PBE predicts that Fe3SSe2 (space group P-6m2) (-2.4% uniaxial strain along [1-100]) has a density of states within about 0.4 eV of the Fermi level of 1.065 states/eV per atom, a spin polarisation near the Fermi level of -35.35 %, a largest spin moment on one atom of 2.770 μB, an energy relative to the unstrained cell of 1.100 meV/atom and a uniaxial stress, positive in tension of -1.337 GPa.
PBE+D3(BJ) gives V2WMoS8 (space group Pmm2, orthorhombic) ((010) biaxial strain, ε_∥ = +1.6%, ε_⊥ = 0) (remark: doubtful) a density of states within about 0.4 eV of the Fermi level of 0.457 states/eV per atom.
PBEsol gives ordered Ta0.75Nb0.25Ni2 (space group P3m1, trigonal) a density of states within about 0.4 eV of the Fermi level of 1.261 states/eV per atom.
PBE gives Zr3Ti4N7 (space group C2/m, monoclinic) (+1.6% [001] uniaxial strain) a density of states within about 0.4 eV of the Fermi level of 0.403 states/eV per atom.
PBE predicts that MnFe2CoNi8 (space group Pmm2, orthorhombic) (-2.4% [010] uniaxial strain) has a density of states within about 0.4 eV of the Fermi level of 0.854 states/eV per atom, a spin polarisation near the Fermi level of -39.07 %, a largest spin moment on one atom of 3.279 μB, an energy relative to the unstrained cell of 3.555 meV/atom and a uniaxial stress, positive in tension of -3.934 GPa.
r2SCAN gives WTiO4 (space group Pmmm, orthorhombic) (under biaxial strain of +1.5% in the (100) plane) a density of states within about 0.4 eV of the Fermi level of 0.420 states/eV per atom, an energy relative to the unstrained cell of 6.070 meV/atom and a mean in-plane stress, positive in tension of 6.070 GPa.
PBE gives V2HfMoS8 (space group Cmmm, orthorhombic) a density of states within about 0.4 eV of the Fermi level of 0.644 states/eV per atom, a spin polarisation near the Fermi level of 16.78 % and a largest spin moment on one atom of 0.896 μB.
WC predicts that Hf2TaGeO8 (space group Pmm2, orthorhombic) (external pressure of 6 GPa) has a density of states within about 0.4 eV of the Fermi level of 0.174 states/eV per atom.
PBEsol predicts that InBiTe (space group P3m1) (on the lattice of InBiSe) has a density of states within about 0.4 eV of the Fermi level of 0.509 states/eV per atom.
PBE predicts that Ta3WSi4C8 (space group I-4m2) has a density of states within about 0.4 eV of the Fermi level of 0.535 states/eV per atom.
PBEsol predicts that Zr3Ti3C2N4 (space group Cm, monoclinic) (uniaxially strained by +3% along [010], zero transverse strain) has a density of states within about 0.4 eV of the Fermi level of 0.345 states/eV per atom, an energy relative to the unstrained cell of 13.98 meV/atom and a uniaxial stress, positive in tension of 13.56 GPa.
PBEsol predicts that MoCr3O8 (space group P2/m, monoclinic) (-0.8% [001] uniaxial strain) has a density of states within about 0.4 eV of the Fermi level of 0.356 states/eV per atom, a spin polarisation near the Fermi level of 56.04 %, a largest spin moment on one atom of 2.302 μB, an energy relative to the unstrained cell of 0.361 meV/atom and a uniaxial stress, positive in tension of -1.263 GPa.